First-principles data

## ordered In0.75Ga0.25P(010) surface in Cm, t_film = 10.2 Å
DFT (PBEsol) results
electron affinity: 3.91 eV

## θ-Al2O3(100) surface in C2/m, t_film = 22.9 Å
WC results
electron affinity: 2.69 eV
measured: Al2O3 (phase not stated): electron affinity 1.92 eV

## Hf2SnS5O, sheet
HSE06@PBE results
remark: doubtful
electron affinity: 4.67 eV

## Na5SrCaP3 in I-4m2, (100) surface, 9.9 Å film
HSE06@PBE results
remark: doubtful: the step to a band edge, which was taken from another method's bands, may not hold here
electron affinity: 2.19 eV